First-principles data

MgHgS2 in R3m | r²SCAN | calculated smallest valence-to-conduction band gap at the same k-point 1.131 eV
LiNbO3-type ZnGeO3 in R3c, +2% uniaxial strain along [11-20], other dimensions held | HSE | calculated smallest valence-to-conduction band gap at the same k-point 3.435 eV
PtSe in P42/mmc, tetragonal | HSE | calculated smallest valence-to-conduction band gap at the same k-point 1.218 eV
YCuSnSe2S in Cc, monoclinic, (100)-plane biaxial strain: -1.2% | GW (G0W0@r2SCAN) | calculated smallest valence-to-conduction band gap at the same k-point 2.128 eV
Ca6ZrSe8 in Fm-3m | HSE | calculated smallest valence-to-conduction band gap at the same k-point 2.571 eV
TiO2 (titanium(IV) oxide) in Pmmn, orthorhombic | HSE | calculated smallest valence-to-conduction band gap at the same k-point 4.696 eV; vs experiment: TiO2 (anatase, I41/amd): smallest direct gap = 3.5 eV
Sc2SSe2 in Immm, orthorhombic, ε_biax = +3% in the (001) plane, all other strains zero | r2SCAN0 | calculated smallest valence-to-conduction band gap at the same k-point 3.148 eV
Ag2SnSTe2 in Cmc21 | SCAN+rVV10 (remark: doubtful: the gap is so narrow that the bands may be crossed or inverted) | calculated smallest valence-to-conduction band gap at the same k-point 0.149 eV
Ga3Al2P2Sb3 in R3m, rhombohedral, keeping the Ga3Al2As2Sb3 lattice | DD-RSH-CAM | calculated smallest valence-to-conduction band gap at the same k-point 0.572 eV
BaO3 in Aea2, at 5 GPa | HSE | calculated smallest valence-to-conduction band gap at the same k-point 4.768 eV
KCaBiI6 in P312, trigonal, (0001)-plane biaxial strain: +0.8% | HSE | calculated smallest valence-to-conduction band gap at the same k-point 3.676 eV
cubic zinc monoselenide, +3.6% shear deformation between [110] and [001] | HSEsol | calculated smallest valence-to-conduction band gap at the same k-point 2.160 eV; vs experiment: ZnSe (F-43m): band gap = 2.7 eV (p-type)